Relaxed structures from a DFT study of the reaction AlHMe2 → AlMe2* + H* (dissociative adsorption) on bare Ta(110)

They can include metastable forms and reference structures, such as a clean host or a free molecule. Learned potentials proposed many of the starting structures, and made any amorphous part.

A slab (AlC2H7Ta64), relaxed in r2SCAN+rVV10 with the first 32 atoms held:
74
Lattice="11.4097 0 0 -3.8032 10.7572 0 0 0 27.5" pbc="T T F"
Ta 0.951 1.345 6
Ta 3.803 1.345 6
Ta 6.656 1.345 6
Ta 9.508 1.345 6
Ta 0 4.034 6
Ta 2.852 4.034 6
Ta 5.705 4.034 6
Ta 8.557 4.034 6
Ta -0.951 6.723 6
Ta 1.902 6.723 6
Ta 4.754 6.723 6
Ta 7.606 6.723 6
Ta -1.902 9.412 6
Ta 0.951 9.412 6
Ta 3.803 9.412 6
Ta 6.656 9.412 6
Ta 0 0 8.329
Ta 2.852 0 8.329
Ta 5.705 0 8.329
Ta 8.557 0 8.329
Ta -0.951 2.689 8.329
Ta 1.902 2.689 8.329
Ta 4.754 2.689 8.329
Ta 7.606 2.689 8.329
Ta -1.902 5.379 8.329
Ta 0.951 5.379 8.329
Ta 3.803 5.379 8.329
Ta 6.656 5.379 8.329
Ta -2.852 8.068 8.329
Ta 0 8.068 8.329
Ta 2.852 8.068 8.329
Ta 5.705 8.068 8.329
Ta 6.656 1.336 10.642
Ta 0.946 1.352 10.644
Ta 9.503 1.354 10.632
Ta -0.004 4.031 10.625
Ta 2.85 4.017 10.647
Ta 5.723 4.021 10.643
Ta 4.773 6.727 10.623
Ta 7.608 6.726 10.639
Ta -1.911 9.427 10.642
Ta 3.8 9.405 10.646
Ta 6.641 9.425 10.638
Ta 3.809 1.339 10.657
Ta 8.567 4.042 10.65
Ta -0.948 6.731 10.682
Ta 1.907 6.717 10.675
Ta 0.933 9.401 10.66
Ta 8.55 0.009 12.875
Ta 11.336 0.048 12.896
Ta 2.77 0.053 12.893
Ta 4.829 2.638 12.898
Ta -0.921 2.711 12.862
Ta 1.969 2.671 12.929
Ta 7.62 2.692 12.873
Ta 3.897 5.336 12.855
Ta 6.708 5.369 12.9
Ta 9.448 5.451 12.93
Ta 2.933 8.033 12.893
Ta 5.674 8.071 12.912
Ta 8.464 8.155 12.852
Ta 1.855 10.705 12.911
Ta 0.984 5.289 12.977
Ta -0.025 8.104 13.021
H -1.679 7.227 13.928
H 1.547 9.01 13.974
C 0.468 6.474 14.648
H -0.153 5.52 14.806
Al 2.548 6.061 15.122
H 0.26 7.083 15.533
C 2.799 6.268 17.044
H 3.819 6.019 17.342
H 2.616 7.307 17.338
H 2.11 5.636 17.61

A slab (AlC2H7Ta64), relaxed in r2SCAN+rVV10 with the first 32 atoms held:
74
Lattice="11.4097 0 0 -3.8032 10.7572 0 0 0 27.5" pbc="T T F"
Ta 0.951 1.345 6
Ta 3.803 1.345 6
Ta 6.656 1.345 6
Ta 9.508 1.345 6
Ta 0 4.034 6
Ta 2.852 4.034 6
Ta 5.705 4.034 6
Ta 8.557 4.034 6
Ta -0.951 6.723 6
Ta 1.902 6.723 6
Ta 4.754 6.723 6
Ta 7.606 6.723 6
Ta -1.902 9.412 6
Ta 0.951 9.412 6
Ta 3.803 9.412 6
Ta 6.656 9.412 6
Ta 0 0 8.329
Ta 2.852 0 8.329
Ta 5.705 0 8.329
Ta 8.557 0 8.329
Ta -0.951 2.689 8.329
Ta 1.902 2.689 8.329
Ta 4.754 2.689 8.329
Ta 7.606 2.689 8.329
Ta -1.902 5.379 8.329
Ta 0.951 5.379 8.329
Ta 3.803 5.379 8.329
Ta 6.656 5.379 8.329
Ta -2.852 8.068 8.329
Ta 0 8.068 8.329
Ta 2.852 8.068 8.329
Ta 5.705 8.068 8.329
Ta 6.656 1.349 10.63
Ta 9.514 1.335 10.634
Ta -0.002 4.022 10.604
Ta 5.716 4.022 10.633
Ta 8.572 4.021 10.635
Ta -0.958 6.736 10.643
Ta 1.894 6.736 10.643
Ta 7.615 6.727 10.632
Ta 0.95 1.348 10.654
Ta 3.796 1.362 10.666
Ta 2.866 4.056 10.67
Ta 4.757 6.726 10.671
Ta -1.924 9.422 10.656
Ta 0.926 9.424 10.662
Ta 3.794 9.422 10.65
Ta 6.633 9.393 10.667
Ta 6.804 5.288 12.812
Ta 0.886 5.374 12.827
Ta 8.527 0.017 12.884
Ta 2.746 0.07 12.885
Ta 5.624 0.066 12.899
Ta 7.661 2.621 12.889
Ta -0.916 2.676 12.882
Ta 4.795 2.716 12.898
Ta 1.942 2.761 12.921
Ta -1.844 5.359 12.902
Ta 8.546 8.051 12.895
Ta 2.749 8.168 12.926
Ta 7.548 10.724 12.884
Ta 3.832 5.428 13.017
Ta 5.663 8.018 12.993
Ta -0.055 8.098 12.961
H 5.527 6.136 13.858
H 1.391 9.158 13.971
C 3.914 7.257 14.595
H 3.272 8.104 14.994
Al 2.131 6.144 15.106
H 4.65 7.155 15.396
C 1.806 6.272 17.025
H 0.867 5.787 17.299
H 1.746 7.318 17.341
H 2.611 5.799 17.593

A slab (AlC2H7Ta64), relaxed in r2SCAN+rVV10 with the first 32 atoms held:
74
Lattice="11.4097 0 0 -3.8032 10.7572 0 0 0 27.5" pbc="T T F"
Ta 0.951 1.345 6
Ta 3.803 1.345 6
Ta 6.656 1.345 6
Ta 9.508 1.345 6
Ta 0 4.034 6
Ta 2.852 4.034 6
Ta 5.705 4.034 6
Ta 8.557 4.034 6
Ta -0.951 6.723 6
Ta 1.902 6.723 6
Ta 4.754 6.723 6
Ta 7.606 6.723 6
Ta -1.902 9.412 6
Ta 0.951 9.412 6
Ta 3.803 9.412 6
Ta 6.656 9.412 6
Ta 0 0 8.329
Ta 2.852 0 8.329
Ta 5.705 0 8.329
Ta 8.557 0 8.329
Ta -0.951 2.689 8.329
Ta 1.902 2.689 8.329
Ta 4.754 2.689 8.329
Ta 7.606 2.689 8.329
Ta -1.902 5.379 8.329
Ta 0.951 5.379 8.329
Ta 3.803 5.379 8.329
Ta 6.656 5.379 8.329
Ta -2.852 8.068 8.329
Ta 0 8.068 8.329
Ta 2.852 8.068 8.329
Ta 5.705 8.068 8.329
Ta 0.949 1.347 10.645
Ta 3.795 1.348 10.645
Ta 6.662 1.349 10.644
Ta 0.007 4.038 10.632
Ta 2.853 4.037 10.635
Ta 8.57 4.027 10.644
Ta -0.942 6.726 10.645
Ta 1.906 6.729 10.636
Ta -1.912 9.414 10.648
Ta 0.934 9.407 10.626
Ta 9.503 1.33 10.664
Ta 5.709 4.021 10.661
Ta 4.764 6.715 10.657
Ta 7.612 6.719 10.654
Ta 3.797 9.42 10.671
Ta 6.658 9.402 10.663
Ta 10.447 2.694 12.844
Ta 2.814 0.013 12.897
Ta 1.915 2.711 12.884
Ta 4.721 2.7 12.901
Ta 7.598 2.653 12.893
Ta 6.717 5.327 12.883
Ta -1.866 5.381 12.89
Ta 0.943 5.389 12.874
Ta 3.821 5.376 12.915
Ta -2.816 8.037 12.898
Ta 5.721 7.994 12.921
Ta 0.004 8.086 12.91
Ta 2.85 8.085 12.899
Ta -3.767 10.717 12.859
Ta 1.873 10.75 12.855
Ta 8.546 0.01 13.142
H 4.214 7.089 13.967
H 9.767 0.259 14.963
Al 3.172 9.909 15.201
C 5.084 10.648 15.554
H 5.485 9.817 16.143
H 8.681 0.725 16.232
H 1.467 9.122 16.944
C 2.51 9.44 16.976
H 3.1 8.618 17.393
H 2.591 10.285 17.664

A slab (AlC2H7Ta64), relaxed in r2SCAN+rVV10 with the first 32 atoms held:
74
Lattice="11.4097 0 0 -3.8032 10.7572 0 0 0 27.5" pbc="T T F"
Ta 0.951 1.345 6
Ta 3.803 1.345 6
Ta 6.656 1.345 6
Ta 9.508 1.345 6
Ta 0 4.034 6
Ta 2.852 4.034 6
Ta 5.705 4.034 6
Ta 8.557 4.034 6
Ta -0.951 6.723 6
Ta 1.902 6.723 6
Ta 4.754 6.723 6
Ta 7.606 6.723 6
Ta -1.902 9.412 6
Ta 0.951 9.412 6
Ta 3.803 9.412 6
Ta 6.656 9.412 6
Ta 0 0 8.329
Ta 2.852 0 8.329
Ta 5.705 0 8.329
Ta 8.557 0 8.329
Ta -0.951 2.689 8.329
Ta 1.902 2.689 8.329
Ta 4.754 2.689 8.329
Ta 7.606 2.689 8.329
Ta -1.902 5.379 8.329
Ta 0.951 5.379 8.329
Ta 3.803 5.379 8.329
Ta 6.656 5.379 8.329
Ta -2.852 8.068 8.329
Ta 0 8.068 8.329
Ta 2.852 8.068 8.329
Ta 5.705 8.068 8.329
Ta 9.497 1.347 10.634
Ta 0.934 1.354 10.635
Ta 3.804 1.354 10.632
Ta -0.011 4.027 10.603
Ta 2.867 4.031 10.643
Ta 1.916 6.721 10.642
Ta -1.917 9.418 10.633
Ta 3.816 9.408 10.65
Ta 6.659 9.414 10.63
Ta 6.645 1.317 10.666
Ta 5.72 4.016 10.656
Ta 8.561 4.034 10.655
Ta -0.935 6.743 10.67
Ta 4.773 6.704 10.663
Ta 7.626 6.722 10.667
Ta 0.953 9.416 10.672
Ta 2.717 0.109 12.812
Ta 0.969 5.316 12.826
Ta 11.327 0.028 12.889
Ta 7.595 2.623 12.884
Ta 1.864 2.736 12.902
Ta 4.743 2.673 12.895
Ta 10.435 2.718 12.882
Ta 6.757 5.302 12.885
Ta -1.846 5.44 12.921
Ta 2.979 8.004 12.925
Ta 5.794 8.014 12.899
Ta -2.841 8.115 12.897
Ta 4.781 10.736 12.884
Ta 3.849 5.337 12.961
Ta 0.037 8.111 13.017
Ta 1.87 10.702 12.992
H 0.14 9.945 13.857
H 4.367 7.054 13.972
C 1.731 8.795 14.596
H 2.744 8.471 14.993
Al 1.276 6.745 15.107
H 1.395 9.459 15.396
C 1.513 6.476 17.024
H 1.342 5.434 17.3
H 2.529 6.74 17.33
H 0.821 7.097 17.598

A slab (AlC2H7Ta64), relaxed in r2SCAN+rVV10 with the first 32 atoms held:
74
Lattice="11.4097 0 0 -3.8032 10.7572 0 0 0 27.5" pbc="T T F"
Ta 0.951 1.345 6
Ta 3.803 1.345 6
Ta 6.656 1.345 6
Ta 9.508 1.345 6
Ta 0 4.034 6
Ta 2.852 4.034 6
Ta 5.705 4.034 6
Ta 8.557 4.034 6
Ta -0.951 6.723 6
Ta 1.902 6.723 6
Ta 4.754 6.723 6
Ta 7.606 6.723 6
Ta -1.902 9.412 6
Ta 0.951 9.412 6
Ta 3.803 9.412 6
Ta 6.656 9.412 6
Ta 0 0 8.329
Ta 2.852 0 8.329
Ta 5.705 0 8.329
Ta 8.557 0 8.329
Ta -0.951 2.689 8.329
Ta 1.902 2.689 8.329
Ta 4.754 2.689 8.329
Ta 7.606 2.689 8.329
Ta -1.902 5.379 8.329
Ta 0.951 5.379 8.329
Ta 3.803 5.379 8.329
Ta 6.656 5.379 8.329
Ta -2.852 8.068 8.329
Ta 0 8.068 8.329
Ta 2.852 8.068 8.329
Ta 5.705 8.068 8.329
Ta 6.652 1.335 10.645
Ta 0.941 1.354 10.643
Ta 9.507 1.351 10.631
Ta -0.01 4.031 10.615
Ta 2.85 4.026 10.643
Ta 5.708 4.027 10.647
Ta 8.556 4.035 10.643
Ta -1.904 9.418 10.647
Ta 6.655 9.419 10.641
Ta 3.801 1.341 10.65
Ta -0.945 6.729 10.65
Ta 1.915 6.723 10.67
Ta 4.76 6.719 10.656
Ta 7.605 6.725 10.657
Ta 0.957 9.407 10.673
Ta 3.805 9.401 10.666
Ta 8.566 -0.001 12.838
Ta 2.796 0.036 12.883
Ta 11.384 0.022 12.899
Ta 1.883 2.71 12.907
Ta 4.77 2.667 12.887
Ta 7.603 2.677 12.883
Ta 10.452 2.699 12.874
Ta 6.688 5.344 12.894
Ta -1.9 5.393 12.891
Ta 0.934 5.369 12.858
Ta 3.778 5.353 12.892
Ta 0.016 8.075 12.934
Ta 5.743 8.055 12.871
Ta 8.55 8.085 12.889
Ta 1.86 10.753 12.919
Ta 2.911 8.025 13.126
H 0.353 9.826 13.967
H 3.018 9.283 14.954
Al 2.012 6.466 15.171
C 2.678 8.391 15.542
H 1.816 8.76 16.108
H 3.505 8.225 16.241
H 1.17 4.724 16.857
C 1.656 5.697 16.932
H 2.596 5.563 17.477
H 1.018 6.355 17.528

A slab (AlC2H7Ta64), relaxed in r2SCAN+rVV10 with the first 32 atoms held:
74
Lattice="11.4097 0 0 -3.8032 10.7572 0 0 0 27.5" pbc="T T F"
Ta 0.951 1.345 6
Ta 3.803 1.345 6
Ta 6.656 1.345 6
Ta 9.508 1.345 6
Ta 0 4.034 6
Ta 2.852 4.034 6
Ta 5.705 4.034 6
Ta 8.557 4.034 6
Ta -0.951 6.723 6
Ta 1.902 6.723 6
Ta 4.754 6.723 6
Ta 7.606 6.723 6
Ta -1.902 9.412 6
Ta 0.951 9.412 6
Ta 3.803 9.412 6
Ta 6.656 9.412 6
Ta 0 0 8.329
Ta 2.852 0 8.329
Ta 5.705 0 8.329
Ta 8.557 0 8.329
Ta -0.951 2.689 8.329
Ta 1.902 2.689 8.329
Ta 4.754 2.689 8.329
Ta 7.606 2.689 8.329
Ta -1.902 5.379 8.329
Ta 0.951 5.379 8.329
Ta 3.803 5.379 8.329
Ta 6.656 5.379 8.329
Ta -2.852 8.068 8.329
Ta 0 8.068 8.329
Ta 2.852 8.068 8.329
Ta 5.705 8.068 8.329
Ta 9.51 1.337 10.639
Ta 3.801 1.353 10.64
Ta 6.659 1.35 10.61
Ta 0.003 4.032 10.634
Ta 5.701 4.032 10.649
Ta 8.559 4.026 10.635
Ta 7.607 6.72 10.645
Ta 0.953 1.342 10.655
Ta 2.85 4.042 10.656
Ta -0.944 6.733 10.67
Ta 1.899 6.732 10.659
Ta 4.755 6.72 10.656
Ta -1.9 9.414 10.654
Ta 0.939 9.415 10.669
Ta 3.801 9.413 10.651
Ta 6.667 9.406 10.654
Ta -1.88 5.376 12.846
Ta 2.869 0.015 12.893
Ta 5.706 0.039 12.86
Ta 8.565 0 12.898
Ta 11.377 0.003 12.894
Ta -0.947 2.684 12.882
Ta 1.9 2.707 12.899
Ta 4.741 2.699 12.903
Ta 7.609 2.652 12.873
Ta 6.708 5.333 12.882
Ta 0.961 5.373 12.857
Ta 3.851 5.38 12.922
Ta 5.713 8.037 12.918
Ta 2.808 8.113 12.913
Ta 8.545 8.072 12.861
Ta -0.013 8.091 13.215
H 4.205 7.118 13.948
H -0.692 7.166 15.099
Al 1.058 9.627 15.189
C -0.112 7.967 15.621
H 0.587 7.409 16.252
H -0.855 8.445 16.267
H 5.974 0.483 16.842
C 1.563 10.34 16.938
H 2.14 9.6 17.501
H 0.676 10.588 17.527

A slab (AlC2H7Ta64), relaxed in r2SCAN+rVV10 with the first 32 atoms held:
74
Lattice="11.4097 0 0 -3.8032 10.7572 0 0 0 25" pbc="T T F"
Ta 0.951 1.345 6
Ta 3.803 1.345 6
Ta 6.656 1.345 6
Ta 9.508 1.345 6
Ta 0 4.034 6
Ta 2.852 4.034 6
Ta 5.705 4.034 6
Ta 8.557 4.034 6
Ta -0.951 6.723 6
Ta 1.902 6.723 6
Ta 4.754 6.723 6
Ta 7.606 6.723 6
Ta -1.902 9.412 6
Ta 0.951 9.412 6
Ta 3.803 9.412 6
Ta 6.656 9.412 6
Ta 0 0 8.329
Ta 2.852 0 8.329
Ta 5.705 0 8.329
Ta 8.557 0 8.329
Ta -0.951 2.689 8.329
Ta 1.902 2.689 8.329
Ta 4.754 2.689 8.329
Ta 7.606 2.689 8.329
Ta -1.902 5.379 8.329
Ta 0.951 5.379 8.329
Ta 3.803 5.379 8.329
Ta 6.656 5.379 8.329
Ta -2.852 8.068 8.329
Ta 0 8.068 8.329
Ta 2.852 8.068 8.329
Ta 5.705 8.068 8.329
Ta 6.656 1.335 10.641
Ta 0.945 1.352 10.644
Ta 9.503 1.354 10.632
Ta -0.004 4.031 10.625
Ta 2.85 4.017 10.647
Ta 5.723 4.021 10.643
Ta 4.773 6.727 10.623
Ta 7.608 6.726 10.639
Ta -1.911 9.427 10.642
Ta 3.8 9.405 10.646
Ta 6.641 9.425 10.638
Ta 3.809 1.339 10.657
Ta 8.567 4.042 10.65
Ta -0.948 6.731 10.682
Ta 1.907 6.717 10.675
Ta 0.933 9.402 10.66
Ta 8.55 0.008 12.875
Ta 11.336 0.047 12.896
Ta 2.77 0.053 12.893
Ta 4.829 2.638 12.898
Ta -0.921 2.711 12.862
Ta 1.969 2.672 12.929
Ta 7.62 2.692 12.872
Ta 3.897 5.335 12.854
Ta 6.708 5.369 12.9
Ta 9.448 5.451 12.93
Ta 2.933 8.033 12.893
Ta 5.673 8.071 12.912
Ta 8.464 8.155 12.852
Ta 1.855 10.705 12.911
Ta 0.983 5.289 12.977
Ta -0.025 8.105 13.021
H -1.678 7.227 13.928
H 1.547 9.01 13.974
C 0.472 6.476 14.648
H -0.151 5.523 14.807
Al 2.55 6.058 15.122
H 0.266 7.087 15.533
C 2.802 6.263 17.045
H 3.821 6.01 17.344
H 2.622 7.302 17.339
H 2.11 5.633 17.61

A slab (AlC2H7Ta64), relaxed in r2SCAN+rVV10 with the first 32 atoms held:
74
Lattice="11.4097 0 0 -3.8032 10.7572 0 0 0 25" pbc="T T F"
Ta 0.951 1.345 6
Ta 3.803 1.345 6
Ta 6.656 1.345 6
Ta 9.508 1.345 6
Ta 0 4.034 6
Ta 2.852 4.034 6
Ta 5.705 4.034 6
Ta 8.557 4.034 6
Ta -0.951 6.723 6
Ta 1.902 6.723 6
Ta 4.754 6.723 6
Ta 7.606 6.723 6
Ta -1.902 9.412 6
Ta 0.951 9.412 6
Ta 3.803 9.412 6
Ta 6.656 9.412 6
Ta 0 0 8.329
Ta 2.852 0 8.329
Ta 5.705 0 8.329
Ta 8.557 0 8.329
Ta -0.951 2.689 8.329
Ta 1.902 2.689 8.329
Ta 4.754 2.689 8.329
Ta 7.606 2.689 8.329
Ta -1.902 5.379 8.329
Ta 0.951 5.379 8.329
Ta 3.803 5.379 8.329
Ta 6.656 5.379 8.329
Ta -2.852 8.068 8.329
Ta 0 8.068 8.329
Ta 2.852 8.068 8.329
Ta 5.705 8.068 8.329
Ta 6.656 1.349 10.63
Ta 9.514 1.335 10.634
Ta -0.002 4.022 10.604
Ta 5.716 4.022 10.633
Ta 8.572 4.021 10.635
Ta -0.958 6.737 10.643
Ta 1.894 6.736 10.643
Ta 7.615 6.727 10.632
Ta 0.95 1.348 10.655
Ta 3.796 1.362 10.666
Ta 2.866 4.056 10.67
Ta 4.757 6.726 10.671
Ta -1.924 9.422 10.656
Ta 0.926 9.424 10.662
Ta 3.794 9.422 10.65
Ta 6.633 9.393 10.667
Ta 6.804 5.288 12.812
Ta 0.886 5.374 12.827
Ta 8.527 0.017 12.884
Ta 2.746 0.07 12.885
Ta 5.624 0.066 12.899
Ta 7.661 2.621 12.889
Ta -0.916 2.676 12.882
Ta 4.795 2.716 12.898
Ta 1.942 2.761 12.921
Ta -1.844 5.359 12.902
Ta 8.546 8.051 12.895
Ta 2.749 8.168 12.926
Ta 7.548 10.724 12.884
Ta 3.832 5.428 13.017
Ta 5.663 8.018 12.993
Ta -0.055 8.098 12.961
H 5.527 6.136 13.858
H 1.391 9.158 13.971
C 3.914 7.257 14.595
H 3.272 8.104 14.995
Al 2.131 6.144 15.106
H 4.651 7.156 15.396
C 1.806 6.273 17.025
H 0.868 5.787 17.299
H 1.744 7.319 17.34
H 2.611 5.801 17.594

A slab (AlC2H7Ta64), relaxed in r2SCAN+rVV10 with the first 32 atoms held:
74
Lattice="11.4097 0 0 -3.8032 10.7572 0 0 0 25" pbc="T T F"
Ta 0.951 1.345 6
Ta 3.803 1.345 6
Ta 6.656 1.345 6
Ta 9.508 1.345 6
Ta 0 4.034 6
Ta 2.852 4.034 6
Ta 5.705 4.034 6
Ta 8.557 4.034 6
Ta -0.951 6.723 6
Ta 1.902 6.723 6
Ta 4.754 6.723 6
Ta 7.606 6.723 6
Ta -1.902 9.412 6
Ta 0.951 9.412 6
Ta 3.803 9.412 6
Ta 6.656 9.412 6
Ta 0 0 8.329
Ta 2.852 0 8.329
Ta 5.705 0 8.329
Ta 8.557 0 8.329
Ta -0.951 2.689 8.329
Ta 1.902 2.689 8.329
Ta 4.754 2.689 8.329
Ta 7.606 2.689 8.329
Ta -1.902 5.379 8.329
Ta 0.951 5.379 8.329
Ta 3.803 5.379 8.329
Ta 6.656 5.379 8.329
Ta -2.852 8.068 8.329
Ta 0 8.068 8.329
Ta 2.852 8.068 8.329
Ta 5.705 8.068 8.329
Ta 0.949 1.347 10.645
Ta 3.795 1.348 10.645
Ta 6.662 1.349 10.644
Ta 0.007 4.038 10.632
Ta 2.853 4.037 10.635
Ta 8.57 4.027 10.644
Ta -0.942 6.726 10.645
Ta 1.906 6.729 10.636
Ta -1.912 9.414 10.648
Ta 0.934 9.407 10.626
Ta 9.503 1.33 10.664
Ta 5.709 4.021 10.661
Ta 4.764 6.715 10.657
Ta 7.613 6.719 10.654
Ta 3.797 9.42 10.671
Ta 6.658 9.402 10.663
Ta 10.447 2.694 12.844
Ta 2.814 0.013 12.897
Ta 1.915 2.711 12.884
Ta 4.721 2.7 12.901
Ta 7.598 2.653 12.893
Ta 6.717 5.327 12.883
Ta -1.866 5.381 12.89
Ta 0.944 5.389 12.874
Ta 3.821 5.376 12.915
Ta -2.816 8.037 12.898
Ta 5.721 7.994 12.921
Ta 0.004 8.086 12.91
Ta 2.85 8.085 12.899
Ta -3.767 10.717 12.859
Ta 1.873 10.75 12.854
Ta 8.546 0.01 13.142
H 4.214 7.089 13.967
H 9.767 0.258 14.963
Al 3.172 9.911 15.201
C 5.084 10.648 15.554
H 5.485 9.816 16.143
H 8.683 0.725 16.232
H 1.466 9.124 16.944
C 2.509 9.441 16.975
H 3.099 8.619 17.393
H 2.591 10.286 17.665

A slab (AlC2H7Ta64), relaxed in r2SCAN+rVV10 with the first 32 atoms held:
74
Lattice="11.4097 0 0 -3.8032 10.7572 0 0 0 25" pbc="T T F"
Ta 0.951 1.345 6
Ta 3.803 1.345 6
Ta 6.656 1.345 6
Ta 9.508 1.345 6
Ta 0 4.034 6
Ta 2.852 4.034 6
Ta 5.705 4.034 6
Ta 8.557 4.034 6
Ta -0.951 6.723 6
Ta 1.902 6.723 6
Ta 4.754 6.723 6
Ta 7.606 6.723 6
Ta -1.902 9.412 6
Ta 0.951 9.412 6
Ta 3.803 9.412 6
Ta 6.656 9.412 6
Ta 0 0 8.329
Ta 2.852 0 8.329
Ta 5.705 0 8.329
Ta 8.557 0 8.329
Ta -0.951 2.689 8.329
Ta 1.902 2.689 8.329
Ta 4.754 2.689 8.329
Ta 7.606 2.689 8.329
Ta -1.902 5.379 8.329
Ta 0.951 5.379 8.329
Ta 3.803 5.379 8.329
Ta 6.656 5.379 8.329
Ta -2.852 8.068 8.329
Ta 0 8.068 8.329
Ta 2.852 8.068 8.329
Ta 5.705 8.068 8.329
Ta 9.497 1.347 10.634
Ta 0.934 1.354 10.635
Ta 3.804 1.354 10.632
Ta -0.011 4.027 10.603
Ta 2.867 4.031 10.643
Ta 1.916 6.721 10.642
Ta -1.917 9.418 10.633
Ta 6.659 9.414 10.63
Ta 6.645 1.317 10.666
Ta 5.72 4.016 10.656
Ta 8.561 4.035 10.655
Ta -0.935 6.743 10.67
Ta 4.773 6.704 10.663
Ta 7.626 6.722 10.667
Ta 0.953 9.416 10.672
Ta 3.816 9.408 10.65
Ta 2.717 0.109 12.812
Ta 0.969 5.316 12.826
Ta 11.327 0.028 12.889
Ta 7.595 2.623 12.884
Ta 1.864 2.736 12.902
Ta 4.743 2.673 12.895
Ta 10.435 2.718 12.882
Ta 6.757 5.302 12.885
Ta -1.846 5.44 12.921
Ta 2.979 8.004 12.925
Ta 5.793 8.014 12.899
Ta -2.841 8.115 12.897
Ta 4.781 10.736 12.885
Ta 3.849 5.337 12.961
Ta 0.037 8.111 13.017
Ta 1.87 10.702 12.992
H 0.14 9.945 13.857
H 4.367 7.054 13.972
C 1.731 8.794 14.596
H 2.744 8.47 14.994
Al 1.275 6.745 15.107
H 1.395 9.459 15.396
C 1.511 6.476 17.025
H 1.339 5.434 17.301
H 2.527 6.739 17.33
H 0.819 7.098 17.598

A slab (AlC2H7Ta64), relaxed in r2SCAN+rVV10 with the first 32 atoms held:
74
Lattice="11.4097 0 0 -3.8032 10.7572 0 0 0 25" pbc="T T F"
Ta 0.951 1.345 6
Ta 3.803 1.345 6
Ta 6.656 1.345 6
Ta 9.508 1.345 6
Ta 0 4.034 6
Ta 2.852 4.034 6
Ta 5.705 4.034 6
Ta 8.557 4.034 6
Ta -0.951 6.723 6
Ta 1.902 6.723 6
Ta 4.754 6.723 6
Ta 7.606 6.723 6
Ta -1.902 9.412 6
Ta 0.951 9.412 6
Ta 3.803 9.412 6
Ta 6.656 9.412 6
Ta 0 0 8.329
Ta 2.852 0 8.329
Ta 5.705 0 8.329
Ta 8.557 0 8.329
Ta -0.951 2.689 8.329
Ta 1.902 2.689 8.329
Ta 4.754 2.689 8.329
Ta 7.606 2.689 8.329
Ta -1.902 5.379 8.329
Ta 0.951 5.379 8.329
Ta 3.803 5.379 8.329
Ta 6.656 5.379 8.329
Ta -2.852 8.068 8.329
Ta 0 8.068 8.329
Ta 2.852 8.068 8.329
Ta 5.705 8.068 8.329
Ta 6.652 1.335 10.645
Ta 0.941 1.354 10.643
Ta 9.507 1.351 10.631
Ta -0.01 4.031 10.615
Ta 2.85 4.026 10.643
Ta 5.709 4.027 10.647
Ta 8.556 4.035 10.643
Ta -1.904 9.418 10.647
Ta 6.655 9.419 10.641
Ta 3.801 1.341 10.65
Ta -0.945 6.729 10.65
Ta 1.915 6.723 10.67
Ta 4.76 6.719 10.656
Ta 7.605 6.725 10.657
Ta 0.957 9.407 10.673
Ta 3.805 9.401 10.666
Ta 8.566 -0.001 12.838
Ta 2.796 0.036 12.883
Ta 11.384 0.022 12.899
Ta 1.883 2.71 12.907
Ta 4.77 2.667 12.887
Ta 7.603 2.677 12.883
Ta 10.452 2.699 12.874
Ta 6.688 5.344 12.894
Ta -1.9 5.393 12.891
Ta 0.934 5.37 12.858
Ta 3.778 5.353 12.892
Ta 0.016 8.075 12.934
Ta 5.743 8.055 12.871
Ta 8.55 8.085 12.889
Ta 1.86 10.753 12.919
Ta 2.911 8.025 13.126
H 0.353 9.826 13.967
H 3.017 9.283 14.954
Al 2.013 6.466 15.171
C 2.679 8.391 15.542
H 1.816 8.76 16.108
H 3.505 8.226 16.24
H 1.172 4.724 16.858
C 1.659 5.697 16.933
H 2.599 5.563 17.476
H 1.02 6.355 17.529

A slab (AlC2H7Ta64), relaxed in r2SCAN+rVV10 with the first 32 atoms held:
74
Lattice="11.4097 0 0 -3.8032 10.7572 0 0 0 25" pbc="T T F"
Ta 0.951 1.345 6
Ta 3.803 1.345 6
Ta 6.656 1.345 6
Ta 9.508 1.345 6
Ta 0 4.034 6
Ta 2.852 4.034 6
Ta 5.705 4.034 6
Ta 8.557 4.034 6
Ta -0.951 6.723 6
Ta 1.902 6.723 6
Ta 4.754 6.723 6
Ta 7.606 6.723 6
Ta -1.902 9.412 6
Ta 0.951 9.412 6
Ta 3.803 9.412 6
Ta 6.656 9.412 6
Ta 0 0 8.329
Ta 2.852 0 8.329
Ta 5.705 0 8.329
Ta 8.557 0 8.329
Ta -0.951 2.689 8.329
Ta 1.902 2.689 8.329
Ta 4.754 2.689 8.329
Ta 7.606 2.689 8.329
Ta -1.902 5.379 8.329
Ta 0.951 5.379 8.329
Ta 3.803 5.379 8.329
Ta 6.656 5.379 8.329
Ta -2.852 8.068 8.329
Ta 0 8.068 8.329
Ta 2.852 8.068 8.329
Ta 5.705 8.068 8.329
Ta 9.501 1.338 10.643
Ta 3.797 1.354 10.645
Ta 6.657 1.354 10.614
Ta -0.004 4.034 10.64
Ta 5.703 4.034 10.641
Ta 8.558 4.028 10.631
Ta 4.756 6.72 10.645
Ta 7.612 6.711 10.637
Ta 0.946 1.346 10.652
Ta 2.843 4.05 10.659
Ta -0.941 6.729 10.671
Ta 1.902 6.738 10.662
Ta -1.898 9.412 10.655
Ta 0.945 9.409 10.68
Ta 3.8 9.419 10.655
Ta 6.67 9.404 10.654
Ta 2.84 0.019 12.896
Ta 11.383 0.017 12.892
Ta 5.672 0.06 12.856
Ta 1.876 2.714 12.898
Ta 4.727 2.725 12.9
Ta 7.601 2.668 12.871
Ta 10.441 2.675 12.88
Ta 6.685 5.341 12.899
Ta -1.892 5.369 12.851
Ta 0.961 5.395 12.858
Ta 3.846 5.374 12.894
Ta 5.744 8.02 12.87
Ta -2.846 8.061 12.861
Ta 4.751 10.727 12.935
Ta 2.823 8.155 12.95
Ta -0.02 8.081 13.212
H 4.381 8.982 13.944
H -0.927 7.362 15.087
Al 1.084 9.589 15.183
C -0.256 8.078 15.625
H -0.951 8.66 16.24
H 0.335 7.437 16.285
H 6.221 0.329 16.787
C 1.702 10.273 16.909
H 2.184 9.478 17.486
H 0.86 10.648 17.497
